Simulation summary

crystal, functional, remark, result
one C atom on free-standing graphene with a divacancy whose 4 rim atoms are replaced by N and O in turn, rev-vdW-DF2 on r²SCAN+rVV10 geometries, "r2SCAN+rVV10 missed the one such barrier measured; only between two bound sites, not for getting free; assumes that the spin changes freely; leaving the opening costs more; changing places with one of the sheet's atoms may be far easier; partly strain, at r2SCAN+rVV10's lattice constant", barrier to pass through the sheet from where it lands 0.94 eV
Pb single atom on free-standing 1L h-BN with a four-atom vacancy cluster (one N plus three neighbours) whose 6 rim atoms are substituted by O, HSE06+rVV10 on r²SCAN+rVV10 geometries, not checked against measurements; assumes that the spin changes freely, barrier to pass through the sheet from where it lands 1.17 eV
"one Cr atom on free-standing pristine monolayer 1H-MoS2, at 4% biaxial tension", RPBE on r²SCAN+rVV10 geometries, not checked against measurements; assumes that the spin changes freely, barrier to pass through the sheet from where it lands 1.57 eV
one Sr atom on a free-standing octahedral (1T) ZrS2 monolayer missing one S atom from its upper face, RPBE on r²SCAN+rVV10 geometries, not checked against measurements; assumes that the spin changes freely, barrier to pass through the sheet from where it lands (from above) 3.27 eV; barrier to pass through the sheet from where it lands (from below) 3.50 eV; barrier to pass through the sheet from its deepest site 3.55 eV